First-principles data

Q: What does r2SCAN+rVV10 give for Sr3Pb3SnS8 (space group R-3m)?
A: The main component V_zz of the EFG tensor at Sn is -1.03 ×10²¹ V/m² and the tin electric field gradient (EFG) asymmetry parameter is 0.00.

Task: estimate the r2SCAN result for CaEu₂O₆Re (space group P2₁/c).
Answer: main component V_zz of the EFG tensor at Ca -0.56 ×10²¹ V/m², calcium electric field gradient (EFG) asymmetry parameter 0.28, magnitude of C_Q(Ca) 0.550 MHz, frequency of the uppermost Ca NQR line 0.117 MHz, main component V_zz of the EFG tensor at Re -8.32 ×10²¹ V/m² and rhenium electric field gradient (EFG) asymmetry parameter 0.92

Q: What does r2SCAN give for La2Cr2Ge2N (space group C2/m)?
A: The main component V_zz of the EFG tensor at La is -4.93 ×10²¹ V/m², the lanthanum electric field gradient (EFG) asymmetry parameter is 0.70, the magnitude of C_Q(La) is 24.5 MHz, the frequency of the uppermost La NQR line is 4.99 MHz, the main component V_zz of the EFG tensor at Cr is -3.41 ×10²¹ V/m² and the chromium electric field gradient (EFG) asymmetry parameter is 0.52.

Q: What does r2SCAN give for Zn3WN4 (space group I-42m)?
A: The main component V_zz of the EFG tensor at W is 0.88 ×10²¹ V/m², the tungsten electric field gradient (EFG) asymmetry parameter is 0.00, the main component V_zz of the EFG tensor at N is -1.29 ×10²¹ V/m², the nitrogen electric field gradient (EFG) asymmetry parameter is 0.10, the magnitude of C_Q(N) is 0.637 MHz and the frequency of the uppermost N NQR line is 0.494 MHz.

Q: What does r2SCAN give for CMgMnNi₂ (space group P4/mmm)?
A: The main component V_zz of the EFG tensor at C is -1.34 ×10²¹ V/m² and the carbon electric field gradient (EFG) asymmetry parameter is 0.00.

Task: estimate the r2SCAN result for GeMg₅Sc₆ (space group Cmmm).
Answer: main component V_zz of the EFG tensor at Ge -2.00 ×10²¹ V/m², germanium electric field gradient (EFG) asymmetry parameter 0.84, magnitude of C_Q(Ge) 9.49 MHz and frequency of the uppermost Ge NQR line 1.49 MHz

Task: estimate the r2SCAN result for Cr3RhIr4 (space group I4/mmm).
Answer: main component V_zz of the EFG tensor at Rh -2.92 ×10²¹ V/m² and rhodium electric field gradient (EFG) asymmetry parameter 0.00

Q: What does r2SCAN give for ScZr4Rh (space group C2/m)?
A: The main component V_zz of the EFG tensor at Sc is -1.16 ×10²¹ V/m², the scandium electric field gradient (EFG) asymmetry parameter is 0.22, the magnitude of C_Q(Sc) is 6.17 MHz, the frequency of the uppermost Sc NQR line is 1.32 MHz, the main component V_zz of the EFG tensor at Rh is 6.38 ×10²¹ V/m² and the rhodium electric field gradient (EFG) asymmetry parameter is 0.40.

Task: estimate the r2SCAN result for HfPd₆Zn₅ (space group Cmmm).
Answer: main component V_zz of the EFG tensor at Hf -10.0 ×10²¹ V/m², hafnium electric field gradient (EFG) asymmetry parameter 0.64, magnitude of C_Q(Hf) 818 MHz and frequency of the uppermost Hf NQR line 168 MHz

Q: What does r2SCAN give for CuRaS₃Yb (space group Cmcm)?
A: The main component V_zz of the EFG tensor at Ra is 10.4 ×10²¹ V/m², the radium electric field gradient (EFG) asymmetry parameter is 0.62, the main component V_zz of the EFG tensor at Cu is -1.19 ×10²¹ V/m², the copper electric field gradient (EFG) asymmetry parameter is 0.70, the magnitude of C_Q(Cu) is 6.32 MHz and the frequency of the uppermost Cu NQR line is 3.41 MHz.

Q: What does r2SCAN give for Au₈Cu₂Zn (space group C2/m)?
A: The main component V_zz of the EFG tensor at Cu is -0.68 ×10²¹ V/m², the copper electric field gradient (EFG) asymmetry parameter is 0.16, the magnitude of C_Q(Cu) is 3.59 MHz, the frequency of the uppermost Cu NQR line is 1.80 MHz, the main component V_zz of the EFG tensor at Zn is -2.28 ×10²¹ V/m² and the zinc electric field gradient (EFG) asymmetry parameter is 0.43.

Q: What does r2SCAN give for TiZn₅ (space group Cmmm)?
A: The main component V_zz of the EFG tensor at Ti is -0.97 ×10²¹ V/m², the titanium electric field gradient (EFG) asymmetry parameter is 0.21, the magnitude of C_Q(Ti) is 5.78 MHz and the frequency of the uppermost Ti NQR line is 1.23 MHz.